When the reaction Li* + THF(g) → Li(THF)* at a top Li atom (originally bonded to 5 F) on (100)-oriented LiF surface (1.18 nm² cell) is calculated with rev-vdW-DF2//r2SCAN+rVV10 (remark: not checked against measurements), the energy change on ligand uptake is -0.46 eV.

We ran PBE0-D3(BJ) on r2SCAN+rVV10 geometries on the reaction Ti-O + HCl → Ti-Cl + H-O of one molecule with one Ti-O bond in amorphous phase of SrTiO3 (at one 1.78 Å bond picked for a low product, with the attacked Ti bonded to 4 O, and the leaving O to 1 Ti and 3 Sr at angles of 91°, 107° and 148° to the bond) (remark: a learned potential made the glass; the molecule falls apart with no barrier; the attacked bond doesn't fully break) and found that its computed zone-center band gap of the reacted supercell is 5.34 eV.

When Ru(CH2CHCHCH2)(CO)3 on Ru(0001) with 7.5 preadsorbed NH per nm² (1.59 nm² cell) is calculated with rev-vdW-DF2 (remark: this method missed its lab check on clean surfaces; a ligand is bound by another atom than usual; the layer has a lower arrangement that the search missed), the adsorbate binding energy (negative = attractive) is -2.82 eV.

We ran r²SCAN on Co on Hf's site in HfSiO4 (I41/amd) (net spin 4 μB at charge -1 and 3 μB at charge -2) (remark: such energies were too low in their lab check) and found that its vertical emission energy for radiative capture of an electron by the defect in charge state -1 is 2.99 eV, its E_opt (vertical), electron photoionization to the conduction band from charge -2 is 4.68 eV, its vertical emission energy for radiative capture of a hole by the defect in charge state -2 is 1.32 eV and its optical ionization energy (vertical) for hole detrapping from charge -1 is 3.00 eV.